Calculated properties

A loss peak (mostly the O-H stretch of OH bonded to Zr; the higher in wavenumber of 2 such) in the infrared difference spectrum (after less before, reacting groups only, field normal to the surface, 20 cm-1 line width) of the step Zr-O-H* + HfCl4 → Zr-O-HfCl3* + HCl (earlier: ZrCl4 binds at O-H and loses Cl as HCl, then H2O replaces the grafted group's Cl with OH, releasing HCl (three times)) on α-cristobalite SiO2(101) with 4.9 single silanols per nm² (1.6 nm² cell) was studied in r2SCAN+rVV10 (remark: such values missed their lab check in r2SCAN+rVV10; the product may have lower forms), where its harmonic wavenumber equals 3917 cm-1.

A pair made of S substituting for P and N substituting for P in GaP (gallium phosphide) (charge +1, Cs symmetry, local vibrational mode: the 3rd highest of 3) was studied in HSE06 at r2SCAN's lattice, where its harmonic wavenumber (64-site cell, one k-point) equals 471 cm-1.

Within r2SCAN+rVV10, the band of the symmetric C-H stretch of CH3 bonded to Si (3 modes per cell) at the reacting site after the step O-H* + SiMe3(NMe2) → O-SiMe3* + HNMe2 on Si0.5Ge0.5(100) decorated with OH on each dimer's Si atom and H on its Ge atom, zigzag along the row (1.2 nm² cell) (remark: one random arrangement of the alloy; the product may have lower forms) is found to have a harmonic wavenumber (intensity-weighted mean) of 2997 cm-1, an anharmonic wavenumber (Morse estimate) of 2869 cm-1 and a harmonic wavenumber with D in place of H of 2152 cm-1.

Interstitial H in CaF2 in Fm-3m (charge +1, D2h symmetry, local vibrational mode: the 3rd highest of 3, a bend or wag of H across its bonds to F and F) was studied in RPBE at r2SCAN's lattice, where its harmonic wavenumber equals 1016 cm-1.